MACE-MPA-0 (machine-learned potential) predicts that Ti5WMn4 (P4/mmm) has a lowest optical phonon frequency at Γ (imaginary shown as negative) of 48.01 cm⁻¹.
DFT (PBEsol) gives Cr3 Si4 (I4/mmm) a lowest optical phonon frequency at Γ (imaginary shown as negative) of 193.6 cm⁻¹.